Q: What does LDA give for a (11-20)-oriented surface of Cd3Mg2S5 [R-3m] (7.5 Å film)?
A: The ionization energy is 5.4 eV.

Q: What does HSE06 give for Ti on the Hf site (Ti_{Hf}) in ZrHfAsP [P-3m1] (1 in 8)?
A: The substitution energy is 0.4 eV.

Task: estimate the PBEsol result for a (10-10)-oriented surface of PtHfGe [P-62m] (11.6 Å film).
Answer: surface energy 2.3 J/m²

Task: estimate the r2SCAN result for the (110) surface of Sr3In2As4 [C2/m] (12.1 Å film).
Answer: surface energy 0.6 J/m²

Q: What does r2SCAN+rVV10 give for a (110)-oriented surface of CdCa2Sb2 [Pnma] (7.7 Å film)?
A: The electron affinity is 3.4 eV.

Q: What does PBEsol give for Nb11Hf [Cmmm]?
A: The lowest optical phonon at the zone centre (negative if imaginary) is 85.70 cm⁻¹.

Q: What does r2SCAN give for the (110) surface of Ba4CuZn [P4/mmm] (11.3 Å film)?
A: The density of states within about 0.2 eV of the Fermi level is 1.019 states/eV per atom.

Q: What does HSE06 give for TiHf2C3 [P-3m1]?
A: The density of states within about 0.4 eV of the Fermi level is 0.107 states/eV per atom.

Q: What does CAM-B3LYP give for Pd substituting for Ti in LiNbO3-type ZnTiO3 [R3c] (1 in 8)?
A: The calculated widest gap near the Fermi level is 6.388 eV and the calculated gap between filled and empty levels is 6.388 eV.
Experiment gives undoped ZnTiO3 (R-3) a band gap of 3.1 eV.

Q: What does HSE06 give for Sn on the Sc site (Sn_{Sc}) in NaCl-type scandium monosulfide (1 in 16)?
A: The density of states within about 0.4 eV of the Fermi level is 0.391 states/eV per atom.

Task: estimate the r2SCAN+D3(BJ)-ATM result for the neutral Ba self-interstitial (Ba_{i}) in VInBaF6 [P3m1] (27-atom cell, from the pure elements).
Answer: formation energy -1.7 eV

Q: What does HSE06 give for a (10-10)-oriented surface of Zn4La3Mg [R-3m] (7.3 Å film)?
A: The density of states within about 0.2 eV of the Fermi level is 0.721 states/eV per atom.

Task: estimate the HSE12s result for a film, in (100) orientation, of Au2Zr (about 7 Å thick, with Cu for the outermost Au).
Answer: calculated band gap 0.0 eV

Task: estimate the SevenNet-l3i5 (machine-learned potential) result for Al6Ga2N6AsP [Cm].
Answer: shear modulus (Hill average) 51.94 GPa, Young's modulus (Hill average) 136.4 GPa, highest zone-centre vibration of the computed cell 666.8 cm⁻¹, energy of mixing from GaAl3N3As and GaAl3N3P in the Pm structure 0.492 meV/atom, Poisson's ratio (Hill average) 0.313 and Vickers hardness (empirical estimate) 7.843 GPa

Q: What does r2SCAN+SOC give for a neutral Pd vacancy (site 2 of 5) in MgZr3Pd12 [P4/mmm] (32-atom cell, from the pure elements) (remark: doubtful: it includes the strain energy of another functional's geometry)?
A: The formation energy is 2.2 eV.

Task: estimate the r2SCAN result for a (010)-oriented surface of strontium tellurate [P2/c] (12.1 Å film).
Answer: ionization energy 5.8 eV